Computed values

When the aqueous Si(OH)F2-OSiH3 + HF reaction (Si–O cleavage, SiO2 cluster model) (no further explicit waters, etchant at 1 mol/L, associative path) is calculated with PBE0-D3(BJ)/SMD//B3LYP-D4 (remark: this method missed its lab check; in ωB97M-V/SMD it lies below a neighboring minimum, so is no barrier from that side), the Gibbs free energy of TS3 (Si-O bond cleavage) relative to the separated reactants at 25 °C is 20.8 kJ mol⁻¹.
When the reaction in water of the OH⁻ anion with the silicon nitride model compound Si(OH)3-NHSiH3 to break the Si–N bond (plus 4 explicit H2O, etchant conc. 1 M, proceeding associatively) is calculated with ωB97M-V/SMD//B3LYP-D4 (remark: this method missed its lab check; in ωB97M-V/SMD it lies below a neighboring minimum, so is no barrier from that side), the TS3 free energy vs. free reactants (H transfer with Si-N bond rupture, 25 °C) is 25.7 kJ mol⁻¹.
We ran ωB97M-V/C-PCM//B3LYP-D4 on the HF2⁻-mediated aqueous cleavage, with NH4⁺, of the Si-Si bond of Si(OH)F-Si on a cage edge, in a ten-atom silicon cluster model capped with H mimicking a (100) face (associative reaction path, 1 M etchant as a preformed complex, 3 added explicit waters) (remark: this method missed its lab check; in ωB97M-V/SMD it lies below a neighboring minimum, so is no barrier from that side) and found that its Gibbs energy ΔG of transition state 3 (involving 2 hydrogen transfers) at 25 °C referenced to the reactants at infinite separation is 34.9 kJ mol⁻¹.
When Si-O cleavage in Si(CH2CH2CF3)(OH)2-OSiH3, a model cluster for a low-k film or a monolayer of silane, by HF(aq) accompanied by H3O⁺ (associative reaction path, 1 M etchant as a preformed complex, 3 added explicit waters) is calculated with ωB97M-V/C-PCM//B3LYP-D4 (remark: this method missed its lab check; in ωB97M-V/SMD it lies below a neighboring minimum, so is no barrier from that side), the G_rel of the 3rd TS (H transfer, T = 25 °C, zero at separated reactants) is 42.8 kJ mol⁻¹.